Calculated properties

At the rev-vdW-DF2 level, the band of the twist of NH2 bonded to Hf and Si (mixed with the rock of NH2 bonded to Hf and Si; the lower in wavenumber of 2 such; one mode per cell) at the reacting site after the step N-HfCl3* + NH3 → N-HfCl2(NH2)* + HCl (earlier: HfCl4 binds at N-H and loses Cl as HCl) on β-Si3N4(0001) with surface densities of 6.0 nm⁻² for NH2 and 6.0 nm⁻² for NH (in-plane cell area of 1.5 nm²) (remark: not checked against measurements; the product may have lower forms) shows an IR band intensity per simulation cell (electric field along the surface normal) of 0.5 km/mol.

At the r2SCAN+rVV10 level, the band of the antisymmetric N-H stretch of NH2 bonded to Si (4 modes per cell) at the reacting site before the step N-H* + MoO2Cl2 → N-MoO2Cl* + HCl on (2×1)-reconstructed Si(100) surface with each dimer capped by one NH2 and one H and all NH2 on the same side of the row (in-plane cell area of 1.2 nm²) (remark: not checked against measurements; this method's intensities are noisy on Si and Ge, and weak ones by twofold or more) shows an IR band intensity per simulation cell (electric field along the surface normal) of 2.2 km/mol.

At the GGA-PBEsol level, the band of the Al-N stretch of NH bonded to Al and Hf (mixed with the motion of the slab's own bonds; one mode per cell) at the reacting site after the step N-H* + Hf(NMe2)4 → N-Hf(NMe2)3* + HNMe2 on AlN(10-10) with all Al on-top sites singly occupied by NH2 and all N on-top sites by H (in-plane cell area of 0.9 nm²) (remark: not checked against measurements; the product may have lower forms; rough, from few k-points) shows an integrated IR absorption intensity per cell, summed over both in-plane polarisations of 120 km/mol.

At the rev-vdW-DF2 level, the band of the bend of OH bonded to two Hf (the higher in wavenumber of 2 such; 2 modes per cell) at the reacting site before the step O-H* + HfBr4 → O-HfBr3* + HBr on OH-covered monoclinic HfO2(-111) (2.3 terminal OH nm⁻², 2.3 bridging OH nm⁻²) (in-plane cell area of 1.3 nm²) (remark: not checked against measurements) shows an IR band intensity per simulation cell (electric field along the surface normal) of 1.5 km/mol.